Calculated properties

formula	space group	system	theory	remark	result
hexagonal La2O3	P-3m1	Al on La's site next to Y on La's site, charge +1, spin 1/2, about C1 symmetry, nucleus: La with 7 O at 2.35 to 2.69 Å, 2.6 Å from the atom with the most spin	hybrid DFT (HSE06)	a lower, rearranged state exists; the isotropic part lacks core polarization	smallest-magnitude principal value of the ¹³⁹La hyperfine tensor -17.5 MHz; principal ¹³⁹La hyperfine coupling of second-largest magnitude -31.9 MHz; largest-magnitude principal value of the HFC tensor A(¹³⁹La) -33.0 MHz
clean NiAl(110)	-	ordered monolayer of the phosphonic acid C10H6F17O3P (R-PO(OH)2 → RPO3H* + ½ H2, R = 1H,1H,2H,2H-perfluorodecyl), packing density 2.47 molecules/nm², 2 per supercell	rev-vdW-DF2	this kind of calculation missed its lab check	z$_{max}$(molecules) − z$_{max}$(uncoated surface), excluding H atoms 12.1 Å